Computed values

SiGeO4 (I-4m2) | HSE06+D3(BJ) (remark: doubtful: it includes the strain energy of another functional's geometry) | energy of mixing ΔE_mix (reference states: SiO2 and GeO2, both in space group Fd-3m) 5.510 meV/atom
ordered Si0.25Ge0.75O2 (P-4m2) | DFT-PBEsol (remark: doubtful: the cell and its end members may not have kept one structure) | energy of mixing ΔE_mix (reference states: SiO2 and GeO2, both in space group Fd-3m) 5.438 meV/atom